bimolecular gas-phase exchange HfCl4 + BBr3 → HfBrCl3 + BBr2Cl | transition-state theory with Eckart tunneling on ωB97M-V//ωB97X-D3(BJ) (remark: not checked against measurements) | log10 of the reaction probability per collision (100 °C, high-pressure limit): -6.3 | log10 of the reaction probability per collision (200 °C, high-pressure limit): -6.1 | log10 of the reaction probability per collision (300 °C, high-pressure limit): -6.0 | log10 of the reaction probability per collision (400 °C, high-pressure limit): -5.9
the gas-phase silylation TaBr5 + Si2Cl6 → Ta(SiCl3)Br4 + SiBrCl3 | transition-state theory with Eckart tunneling on ωB97M-V//ωB97X-D3(BJ) (remark: not checked against measurements) | log10 of the reaction probability per collision (100 °C, high-pressure limit): -31.5 | log10 of the reaction probability per collision (200 °C, high-pressure limit): -26.2 | log10 of the reaction probability per collision (300 °C, high-pressure limit): -22.8 | log10 of the reaction probability per collision (400 °C, high-pressure limit): -20.4
protonolysis reaction VCl4(g) + CH3OH(g) → V(CH3O)Cl3(g) + HCl(g) | transition-state theory with Eckart tunneling on ωB97M-V//ωB97X-D3(BJ) (remark: this method missed its lab check on rates) | log10 of the reaction probability per collision (100 °C, high-pressure limit): -6.5 | log10 of the reaction probability per collision (200 °C, high-pressure limit): -6.1 | log10 of the reaction probability per collision (300 °C, high-pressure limit): -5.7 | log10 of the reaction probability per collision (400 °C, high-pressure limit): -5.4
the gas-phase abstraction VCl4 + CH3 → VCl3 + CH3Cl | transition-state theory with Eckart tunneling on ωB97M-V//ωB97X-D3(BJ) (remark: not checked against measurements) | log10 of the reaction probability per collision (100 °C, high-pressure limit): -4.5 | log10 of the reaction probability per collision (200 °C, high-pressure limit): -4.1 | log10 of the reaction probability per collision (300 °C, high-pressure limit): -3.9 | log10 of the reaction probability per collision (400 °C, high-pressure limit): -3.7
gas-phase reaction MoOF4 + SiCl(OSiH3)3 → Mo(OSi(OSiH3)3)ClF4, second reactant: a molecular model of a chloride; surface modeled: silica | transition-state theory with Eckart tunneling on ωB97M-V//ωB97X-D3(BJ) (remark: not checked against measurements) | log10 of the reaction probability per collision (100 °C, high-pressure limit): -23.9 | log10 of the reaction probability per collision (200 °C, high-pressure limit): -20.2 | log10 of the reaction probability per collision (300 °C, high-pressure limit): -17.8 | log10 of the reaction probability per collision (400 °C, high-pressure limit): -16.1
the gas-phase silylation Pt(CH3)2(cod) + Si2Cl6 → Pt(SiCl3)(CH3)(cod) + SiCl3CH3, cod: 1,5-cyclooctadiene | transition-state theory with Eckart tunneling on ωB97M-V//ωB97X-D3(BJ) (remark: not checked against measurements; part of the path wasn't followed, so the barrier may be higher) | log10 of the reaction probability per collision (100 °C, high-pressure limit): -24.8 | log10 of the reaction probability per collision (200 °C, high-pressure limit): -21.1 | log10 of the reaction probability per collision (300 °C, high-pressure limit): -18.7 | log10 of the reaction probability per collision (400 °C, high-pressure limit): -16.9
bimolecular gas-phase exchange TaHI4 + AlH3 → TaH2I3 + AlH2I | transition-state theory with Eckart tunneling on ωB97M-V//ωB97X-D3(BJ) (remark: not checked against measurements; in ωB97M-V at 300 °C it's limited by collisions, so only an upper bound; overstated, as the saddle lies below the reactants) | log10 of the reaction probability per collision (100 °C, high-pressure limit): 0.0 | log10 of the reaction probability per collision (200 °C, high-pressure limit): 0.0 | log10 of the reaction probability per collision (300 °C, high-pressure limit): 0.0 | log10 of the reaction probability per collision (400 °C, high-pressure limit): 0.0
protonolysis reaction Ta(CH3)3Cl2(g) + N2H4(g) → Ta(NH2NH)(CH3)2Cl2(g) + CH4(g) | transition-state theory with Eckart tunneling on ωB97M-V//ωB97X-D3(BJ) (remark: this method missed its lab check on rates) | log10 of the reaction probability per collision (100 °C, high-pressure limit): -9.5 | log10 of the reaction probability per collision (200 °C, high-pressure limit): -8.9 | log10 of the reaction probability per collision (300 °C, high-pressure limit): -8.5 | log10 of the reaction probability per collision (400 °C, high-pressure limit): -8.1
protonolysis reaction BCl3(g) + HBr(g) → BBrCl2(g) + HCl(g) | transition-state theory with Eckart tunneling on ωB97M-V//ωB97X-D3(BJ) (remark: this method missed its lab check on rates) | log10 of the reaction probability per collision (100 °C, high-pressure limit): -17.2 | log10 of the reaction probability per collision (200 °C, high-pressure limit): -14.3 | log10 of the reaction probability per collision (300 °C, high-pressure limit): -12.4 | log10 of the reaction probability per collision (400 °C, high-pressure limit): -11.0
gas-phase protolysis MoH2(EtCp)2 + HCOOH → MoH2(EtCp)(HCOO) + EtCpH, EtCpH: 1-ethylcyclopentadiene | transition-state theory with Eckart tunneling on ωB97M-V//ωB97X-D3(BJ) (remark: this method missed its lab check on rates) | log10 of the reaction probability per collision (100 °C, high-pressure limit): -25.6 | log10 of the reaction probability per collision (200 °C, high-pressure limit): -21.5 | log10 of the reaction probability per collision (300 °C, high-pressure limit): -18.8 | log10 of the reaction probability per collision (400 °C, high-pressure limit): -16.8
the gas-phase ligand exchange MoO2(acac)2 + AlCl3 → MoO2(acac)Cl + Al(acac)Cl2, acac: acetylacetonate | transition-state theory with Eckart tunneling on ωB97M-V//ωB97X-D3(BJ) (remark: not checked against measurements; in ωB97M-V at 300 °C it's limited by collisions, so only an upper bound; part of the path wasn't followed, so the barrier may be higher; overstated, as the saddle lies below the reactants) | log10 of the reaction probability per collision (100 °C, high-pressure limit): 0.0 | log10 of the reaction probability per collision (200 °C, high-pressure limit): 0.0 | log10 of the reaction probability per collision (300 °C, high-pressure limit): 0.0 | log10 of the reaction probability per collision (400 °C, high-pressure limit): -0.1
gas-phase ligand exchange PtH(MeCp)(CH3)2 + BH3 → PtH2(MeCp)(CH3) + BH2CH3 | transition-state theory with Eckart tunneling on ωB97M-V//ωB97X-D3(BJ) (remark: not checked against measurements; a lower saddle may exist) | log10 of the reaction probability per collision (100 °C, high-pressure limit): -14.5 | log10 of the reaction probability per collision (200 °C, high-pressure limit): -12.4 | log10 of the reaction probability per collision (300 °C, high-pressure limit): -11.0 | log10 of the reaction probability per collision (400 °C, high-pressure limit): -10.0
gas-phase protolysis Ir(acac)(CO)2 + (CH3)2NNH2 → Ir(CH3N(CH3)NH)(CO)2 + Hacac, Hacac: acetylacetone (enol), acac: acetylacetonate | transition-state theory with Eckart tunneling on ωB97M-V//ωB97X-D3(BJ) (remark: this method missed its lab check on rates) | log10 of the reaction probability per collision (100 °C, high-pressure limit): -14.6 | log10 of the reaction probability per collision (200 °C, high-pressure limit): -12.9 | log10 of the reaction probability per collision (300 °C, high-pressure limit): -11.8 | log10 of the reaction probability per collision (400 °C, high-pressure limit): -11.0
gas-phase protolysis InCp + CH3C(O)OH → In(CH3C(O)O) + CpH | transition-state theory with Eckart tunneling on ωB97M-V//ωB97X-D3(BJ) (remark: this method missed its lab check on rates) | log10 of the reaction probability per collision (100 °C, high-pressure limit): -11.7 | log10 of the reaction probability per collision (200 °C, high-pressure limit): -10.3 | log10 of the reaction probability per collision (300 °C, high-pressure limit): -9.4 | log10 of the reaction probability per collision (400 °C, high-pressure limit): -8.8
protonolysis reaction Pt(CH2CHCH2)2(g) + CH3SH(g) → Pt(CH2CHCH2)(CH3S)(g) + CH3CHCH2(g) | transition-state theory with Eckart tunneling on ωB97M-V//ωB97X-D3(BJ) (remark: this method missed its lab check on rates) | log10 of the reaction probability per collision (100 °C, high-pressure limit): -7.2 | log10 of the reaction probability per collision (200 °C, high-pressure limit): -6.8 | log10 of the reaction probability per collision (300 °C, high-pressure limit): -6.5 | log10 of the reaction probability per collision (400 °C, high-pressure limit): -6.3
bimolecular gas-phase exchange RhCl(CO)2 + GeH4 → RhH(CO)2 + GeH3Cl | transition-state theory with Eckart tunneling on ωB97M-V//ωB97X-D3(BJ) (remark: not checked against measurements; overstated, as the saddle lies below the reactants) | log10 of the reaction probability per collision (100 °C, high-pressure limit): -1.0 | log10 of the reaction probability per collision (200 °C, high-pressure limit): -1.1 | log10 of the reaction probability per collision (300 °C, high-pressure limit): -1.5 | log10 of the reaction probability per collision (400 °C, high-pressure limit): -1.8